DFT results

The band of the Si-O stretch of O bonded to Hf and Si (mixed with the Si-O stretch of OH bonded to Si; one mode per cell) at the reacting site before the step O-H* + O-Hf(C5H5)(NMe2)2* → (O)2Hf(C5H5)(NMe2)* + HNMe2 (earlier: HfCp(NMe2)3 binds at O-H and loses NMe2 as HNMe2) on a-SiO2 (4.1 OH/nm²) (1.5 nm² cell) was studied in rev-vdW-DF2 (remark: one small patch, and a learned potential made the glass), where its mean bond distance of the stretching bonds equals 1.627 Å.
Within rev-vdW-DF2, the band of the antisymmetric N-H stretch of weakly hydrogen-bonded NH2 bonded to Hf and Si (one mode per cell) at the reacting site before the step N-Hf(NH2)(NMe2)2* + NH3 → N-Hf(NH2)2(NMe2)* + HNMe2 (earlier: Hf(NMe2)4 binds at N-H and loses NMe2 as HNMe2, then NH3 replaces the grafted group's NMe2 with NH2, releasing HNMe2) on β-Si3N4(0001) with NH2 and NH coverages of 6.0 and 6.0 nm⁻² (1.5 nm² cell) is found to have a mean bond distance of the stretching bonds of 1.026 Å.